First-principles data

compound, space group, functional, remark, surface-to-bulk band gap ratio (semilocal DFT) [%]
chalcopyrite BCuS2, -, derived from a search for surface states (r²SCAN+rVV10), -, 79
BaBr2O6, "C2/c, #15", derived from a search for surface states (r²SCAN), may differ on a face or cut of like energy, 98
Cd2O7Sb2, "Fd-3m, #227", derived from a search for surface states (r²SCAN), may differ on a face or cut of like energy, 22
Zn2SiO4-III, Pnma, derived from a search for surface states (r²SCAN), may differ on a face or cut of like energy, 89
As4Be2SiSn, "I-4, #82", derived from a search for surface states (r²SCAN), may differ on a face or cut of like energy, 46
stannite-type Ag2S4SnZn, -, derived from a search for surface states (r²SCAN), -, 100
geikielite (MgO3Ti), -, derived from a search for surface states (r²SCAN), may differ on a face or cut of like energy, 89
BeP2, "C2/c, #15", derived from a search for surface states (r²SCAN), may differ on a face or cut of like energy, 98
FeSbSe, "P21/c, #14", derived from a search for surface states (r²SCAN), may differ on a face or cut of like energy, 31
SrCaGe, Pnma, derived from a search for surface states (r²SCAN), -, 53
Bi3O7Sb, "P-1, #2", derived from a search for surface states (r²SCAN), -, 99
AgInTe3Zn, "C2221, #20", derived from a search for surface states (r²SCAN), may differ on a face or cut of like energy, 100